Calculated properties

formula  symmetry  functional  computed smallest direct band-gap energy E$_{g}$,dir [eV]  computed band gap in the presence of spin-orbit coupling [eV]
Ca3Y2SiS4  C2/m  hybrid DFT (HSE06)  0.76  0.68